TS1 structure for attack of H₂SO₄ on WO₂(OH)-OWO₂OH (a molecular model of WO₃) leading to W–O cleavage in water, 3 further explicit waters, etchant at 1 mol/L, its parts already together, a path on which the metal first binds the new group; at this point: W-O forms
functional: ωB97M-V/SMD//B3LYP-D4
W–O(leaving group) Wiberg bond index: 0.80
Wiberg bond order of the W–O bond being formed: 0.04